formula, space group, case, theory, net magnetic moment μ [μ_B/atom]
LiNbO3-type manganese titanate, -, 8 GPa, DFT-PBEsol, 0.00
sodium lithium nickel oxide Na2LiNi3O6, "P-1, #2", -4.5% isotropic strain within the (010) plane, DFT-PBEsol, 0.25